compound	case	functional	remark	Voronoi atomic spin population ρ [electrons]	s contribution to the site's PAW-sphere spin magnetisation [electrons]	p-orbital spin population in the atom's PAW sphere [electrons]	integrated d spin density inside the atomic PAW sphere [electrons]
monoclinic HfO₂	La_Hf center, charge +2, spin 3/2, about C1 symmetry, nucleus: Hf with 7 O at 2.05 to 2.18 Å, 7.86 Å from the atom with the most spin	HSE	a lower, rearranged state exists	-0.024	-0.001	-0.001	-0.024